monoclinic intermetallic Ta4VFe in C2/m
functional: SevenNet-0 (machine-learned potential)
Voigt–Reuss–Hill shear modulus: 44.50 GPa
Hill-averaged Young's modulus: 125.3 GPa
Poisson's ratio (Voigt–Reuss–Hill average): 0.408
vL (polycrystal): 4.505 km/s
polycrystalline transverse sound velocity: 1.772 km/s
θD from elastic constants: 236.2 K

hexagonal intermetallic PuIn2 in P6/mmm
functional: SevenNet-l3i5 (machine-learned potential)
remark: not the ground state
volume: 23.8 A^3/atom